ωB97M-V//PBE0-D3(BJ) run on gas-phase reaction Zn(OtBu)2 + H2S → Zn(OtBu)(SH) + tBuOH (remark: not checked against measurements; the reactants first form a complex; the barrier from the reactants' complex may be much higher) finished: activation enthalpy at 298 K (one step, from separated reactants) = -15.4 kJ/mol, Gibbs energy of activation at 298 K and 1 bar (one step, from separated reactants) = 32 kJ/mol, Gibbs energy of activation at 500 K and 1 bar (one step, from separated reactants) = 65 kJ/mol, Gibbs energy of activation at 700 K and 1 bar (one step, from separated reactants) = 98 kJ/mol